DFT results

Compound, Space group, Theory, Result
aragonite-type lanthanum orthoborate, -, DFT (r2SCAN), shear modulus 52 GPa; Young's modulus 135 GPa
BaNiF6 (barium hexafluoronickelate(IV)), R-3m, r²SCAN+rVV10, formation energy -2.82 eV/atom